DFT results

Calculations on a two-dimensional crystal of germanium monophosphide (space group C2/m, monoclinic) (2 layers) with HSE06@PBE yield an ionization energy of 5.12 eV. With GGA-PBEsol, we obtain for the Zr_Hf defect in HfTi2NbN4 (space group C2/m, monoclinic) (25% Zr) (remark: doubtful: a reported test of magnetic order or of stability may not show what is said of it) a D(E) averaged from about 0.4 eV below to about 0.4 eV above EF of 0.383 states/eV per atom. Calculations on a sheet of Sb2STe2 (space group R3m) (2 layers) with PBE0@PBE (remark: doubtful) yield an electron affinity of 3.48 eV. Calculations on the (0001) surface of corundum-type In2O3 (space group R-3c) (7.3 Å film) with LDA yield an ionization energy of 7.34 eV. In the lab, In2O3 (Ia-3) shows an ionisation energy of 8.15 eV. With r²SCAN, we obtain for the Si_Hf defect (site 1 of 2) in ordered Hf0.75Zr0.25O2 (space group Amm2, orthorhombic) (1 in 6) a lattice parameter along the a axis of 3.574 Å, a cell length b of 7.152 Å, a lattice constant c of 10.09 Å, a ⟨d⟩ from the doped site to its 4 NNs of 1.690 Å and a volumetric strain based on volume per atom of -2.556 %. With GGA-PBE, we obtain for a (010) slab of MnP-type platinum monosilicide (3.6 Å film) a D(E) averaged from about 0.2 eV below to about 0.2 eV above EF of 0.598 states/eV per atom. Calculations on MoReS4 (space group Pmma) with vdW-DF2 yield a computed electronic band gap of 0.00 eV. With GGA-PBEsol, we obtain for the V_N^0 defect (site 3 of 6) in InGa2N3 (space group P3m1, trigonal) (36-atom cell) an avg. 1NN radial relaxation around the defect (+ outward, − inward) of -0.085 Å and a largest displacement magnitude among host-lattice atoms of 0.175 Å. Calculations on As substituting for S (site 3 of 4) in WMo3S8 (space group Pmm2) (1 in 16) with PBE+D3(BJ) yield a lattice parameter along the a axis of 3.168 Å, a cell length b of 11.93 Å, a lattice constant c of 5.484 Å, a ⟨d⟩ from the doped site to its 3 NNs of 2.529 Å and a volumetric strain based on volume per atom of -0.383 %. Calculations on a two-dimensional crystal of SiH (space group P-3m1, trigonal) (2 layers) with r²SCAN+D3(BJ) yield an ionization energy of 5.29 eV. Calculations on a two-dimensional crystal of Sn3SSe5 with PBEsol+D3(BJ) (remark: doubtful) yield an electron affinity of 5.31 eV. Calculations on calcium boride (space group Pm-3m, cubic) with PET-OMat-S+D3(BJ) (machine-learned potential) yield an E_form of -0.41 eV/atom. Measurements on it find a formation enthalpy of -28.6 kcal/mol, or -0.177 eV/atom (298 K). With TPSS, we obtain for HfZrTi2Si8 (space group Cm, monoclinic) (remark: doubtful: it includes the strain energy of another functional's geometry) an energy relative to the composition-weighted average of HfTiSi4 and ZrTiSi4 in their Amm2 forms of -0.102 meV atom⁻¹. With PBEsol+D3, we obtain for the V_Al^0 defect (site 1 of 4) in Al8C3Si3 (space group P-1, triclinic) (28-atom cell, from the pure elements) (remark: doubtful: it includes the strain energy of another functional's geometry) a formation energy E_f of 0.70 eV. With GGA-PBEsol, we obtain for a (11-20) slab of CuPt-ordered GaAs0.5Sb0.5 (space group R3m, rhombohedral) (8.3 Å film) an electron affinity of 4.01 eV. Calculations on the Zn_Mg^0 defect (site 1 of 2) in ordered Mg0.75Zn0.25O (space group C2/m, monoclinic) (32-atom cell, from the pure elements) with PBE+D3 (remark: doubtful: it includes the strain energy of another functional's geometry) yield a formation energy E_f of 2.76 eV. With GGA-PBE, we obtain for the (010) surface of SrMgF4 (space group Cmc21) (14.7 Å film) an electron affinity of 1.63 eV. With MACE-MPA-0 (machine-learned potential), we obtain for the Mn_Hf defect in ordered Hf0.5Ti0.5Si (space group P2_1/m, monoclinic) (1 in 8) an energy of substitution of 1.70 eV. With GGA-PBE, we obtain for a (010) slab of AlGa5P6 (space group Cm, monoclinic) (5.8 Å film) an electron affinity of 5.00 eV. With revPBE, we obtain for a (100) slab of D0a Cu3Al (6.4 Å film) an E_vac − EF of 4.61 eV. Calculations on yttrium monoaluminate (space group P3m1, trigonal) with GGA-PBEsol yield a computed electronic band gap of 2.85 eV. Calculations on YZnSiN3 (space group Cc, monoclinic) with r²SCAN+rVV10 (remark: doubtful: it includes the strain energy of another functional's geometry) yield an E_form of -1.31 eV/atom. Calculations on the (100) surface of TaMo (space group Cmmm) (8.1 Å film) with GGA-PBE yield an E_vac − EF of 3.86 eV. Calculations on the (110) surface of Li (space group Fm-3m) (6.1 Å film) with r²SCAN yield a specific surface energy of 0.54 J/m^2.